First-principles data

r²SCAN gives the (100) surface of LaAuZn2In (I-4m2) (8.7 Å film) a work function of 3.78 eV. r²SCAN predicts that a (001)-oriented surface of Sn2InAu8 (No. 12) (film 12.9 angstroms in thickness) has a work function of 4.51 eV. PBEsol gives a (100)-oriented surface of NiRuScSi2 (No. 119) (film 5.8 angstroms in thickness) a work function of 4.55 eV. PBEsol predicts that a (10-10)-oriented surface of Sn2Al3RuY3 (No. 189) (film 12.4 angstroms in thickness) has a work function of 3.40 eV. HSE06 gives the (010) surface of NiIn2 (Fddd) (11.7 Å film) a work function of 3.98 eV. LDA gives a (110)-oriented surface of PdSc (No. 63) (film 9.4 angstroms in thickness) a work function of 3.03 eV. LDA gives a (110)-oriented surface of Ir2FeTi3 (No. 123) (film 10.3 angstroms in thickness) a work function of 4.64 eV. r²SCAN gives a (10-10)-oriented surface of GaNiRh2Sc4 (No. 166) (film 3.9 angstroms in thickness) a work function of 3.20 eV. r²SCAN gives a (010)-oriented surface of Fe11Si (No. 65) (film 17.7 angstroms in thickness) a work function of 4.85 eV. PBEsol gives a (100)-oriented surface of AgCeAs2 (No. 129) (film 4.0 angstroms in thickness) a work function of 4.11 eV. PBEsol predicts that a (110)-oriented film of Mo3TaTi2 (approximately 9 Å thick, with W on the outermost Ti sites) has a work function of 4.72 eV. r²SCAN gives a (110)-oriented surface of Au8Ge (No. 139) (film 6.2 angstroms in thickness) a work function of 5.13 eV.